Computed values

BaEu2F8 in C2/m, monoclinic | r2SCAN shifted to the HSE06 gap | static index of refraction (electronic only): 1.52 | high-frequency dielectric constant: 2.31 | index of refraction at 589 nm: 1.53 | Δn(λ → ∞): 0.022 | 589 nm birefringence: 0.022 | Abbe number: 110
magnesium thiogallate in I-42m, tetragonal | r2SCAN shifted to the HSE06 gap | static index of refraction (electronic only): 2.22 | high-frequency dielectric constant: 4.91 | index of refraction at 589 nm: 2.30 | Δn(λ → ∞): 0.012 | 589 nm birefringence: 0.017 | Abbe number: 19
CsYZnBr6 in P312, trigonal | r2SCAN+rVV10 shifted to the HSE06 gap | static index of refraction (electronic only): 1.76 | high-frequency dielectric constant: 3.11 | index of refraction at 589 nm: 1.80 | Δn(λ → ∞): 0.020 | 589 nm birefringence: 0.025 | Abbe number: 28
MgMoF5 in P21/c, monoclinic | r2SCAN+U shifted to the HSE06 gap | static index of refraction (electronic only): 1.52 | high-frequency dielectric constant: 2.33 | index of refraction at 589 nm: 1.54 | Δn(λ → ∞): 0.013 | 589 nm birefringence: 0.013 | Abbe number: 57
Ca3Ga3N5 in P-1 | r2SCAN shifted to the HSE06 gap | static index of refraction (electronic only): 2.28 | high-frequency dielectric constant: 5.20 | index of refraction at 589 nm: 2.38 | Δn(λ → ∞): 0.061 | 589 nm birefringence: 0.065 | Abbe number: 16
barium germanate in P-62m, hexagonal | r2SCAN shifted to the HSE06 gap | static index of refraction (electronic only): 1.72 | high-frequency dielectric constant: 2.95 | index of refraction at 589 nm: 1.74 | Δn(λ → ∞): 0.062 | 589 nm birefringence: 0.066 | Abbe number: 45; vs observed: BaGeO3 (hexagonal): refractive index 1.678 (at 589 nm, least principal value)
Cs3InBi2 in Ibam | r2SCAN+rVV10 shifted to the HSE06 gap | static index of refraction (electronic only): 2.97 | high-frequency dielectric constant: 8.84 | index of refraction at 589 nm: 2.96 | Δn(λ → ∞): 0.219 | 589 nm birefringence: 0.505 | direct absorption onset at α = 1 μm⁻¹: 0.97 eV
C2H8CuMoN2O4 in P21/c | r2SCAN+rVV10 shifted to the HSE06 gap | static index of refraction (electronic only): 1.77 | high-frequency dielectric constant: 3.15 | index of refraction at 589 nm: 1.80 | Δn(λ → ∞): 0.021 | 589 nm birefringence: 0.025 | Abbe number: 43
Ag2TaSbO6 in Fm-3m | r2SCAN shifted to the HSE06 gap | static index of refraction (electronic only): 2.12 | high-frequency dielectric constant: 4.51 | index of refraction at 589 nm: 2.18 | Abbe number: 30 | direct absorption onset at α = 1 μm⁻¹: 4.69 eV | calculated E_onset − E_g: 1.22 eV
samarium orthophosphate in P21/c, monoclinic | r2SCAN shifted to the HSE06 gap | static index of refraction (electronic only): 1.78 | high-frequency dielectric constant: 3.17 | index of refraction at 589 nm: 1.80 | Δn(λ → ∞): 0.050 | 589 nm birefringence: 0.053 | Abbe number: 68
BaCaBi4O8 in R3m, rhombohedral | r2SCAN shifted to the HSE06 gap | static index of refraction (electronic only): 2.30 | high-frequency dielectric constant: 5.30 | index of refraction at 589 nm: 2.46 | Δn(λ → ∞): 0.002 | 589 nm birefringence: 0.046 | direct absorption onset at α = 1 μm⁻¹: 2.63 eV
TlPbYBr6 in P-31c | r2SCAN shifted to the HSE06 gap + SOC | static index of refraction (electronic only): 2.02 | high-frequency dielectric constant: 4.10 | index of refraction at 589 nm: 2.12 | Δn(λ → ∞): 0.054 | 589 nm birefringence: 0.065 | Abbe number: 14